Calculated properties

Formula & Space group & Functional & Tuned share of exact exchange at short range [%] & Spread of the Wannier function that it's tuned on [Å²] \\
\hline
tetragonal SrAl2Te4 & I422, tetragonal & an optimally tuned hybrid (PBE-based) & 36.6 & 2.97 \\